Simulation summary

At the HSE06 level, HfTi2SiO8 [Cmmm] shows a theoretical band gap of 3.37 eV.